At the r2SCAN meta-GGA level, an ordered alloy with Sn substituting for 1 of 8 Ge atoms in Ge [Fd-3m] (charge-neutral Ge7Sn cell with P-43m symmetry, sheared on the (111) plane in the [11-2] direction, remaining stresses relaxed to zero) shows a volumetric strain at a shear strain of 1.4% of 0.0 %, a volumetric strain at a shear strain of 3.5% of 0.0 %, a volumetric strain at a shear strain of 7% of 0.0 %, a volumetric strain at a shear strain of 10.5% of 0.0 %, a volumetric strain at a shear strain of 14% of -0.1 % and a volumetric strain at a shear strain of 17.5% of -0.3 %.